## the reaction SiCl3CH3* → SiCl2CH3* + Cl* on Ru(0001)
optB88-vdW//rev-vdW-DF2 results
remark: not checked against measurements
ΔE_r (each adsorbed species calculated separately): -2.06 eV

## SiHCH3* ⟶ SiCH3* + H* at the Si-terminated (011) facet of PtSi (lattice constants b < a < c)
optB88-vdW//rev-vdW-DF2 results
remark: not checked against measurements
ΔE_r (each adsorbed species calculated separately): -0.45 eV

## the reaction H2* + O* → OH* + H* on W(110)
RPBE//rev-vdW-DF2 results
remark: not checked against measurements
ΔE_r (each adsorbed species calculated separately): 0.28 eV

## surface reaction MoO2(NH)Br2(ads) → MoO2(HBr)NBr(ads) on Mo/N-terminated β-Mo2N(001)
r2SCAN+rVV10//rev-vdW-DF2 results
remark: this method puts whole depositions too far uphill
ΔE_r (each adsorbed species calculated separately): 1.44 eV